DFT results

Compound	Space group	Theory	SC gap [meV]	Relative spread of the superconducting gap [%]	London length λL [nm]	ξ [nm]	Electronic heat capacity coefficient renormalised by electron-phonon coupling [mJ/(K² mol of formula units)]	Density of states at the Fermi level for both spins [per eV per atom]
Nb7Ru6B8	P6/m	r²SCAN	0.38	22	95	97	32	0.42
Nb5Pd4As4	I4/m	PBEsol	0.18	67	97	210	23	0.51
eta-carbide Mo4Ni2C	-	r²SCAN	0.56	40	68	76	16	0.62
Zr4SiN2	Cmcm	r²SCAN	0.36	45	85	130	11	0.42